First-principles data

[ωB97X-D3(BJ)] gaseous IrH(Me-amd)(SiH3)(CO), Me-amd: N,N'-dimethylacetamidinate: μ = 5.22 D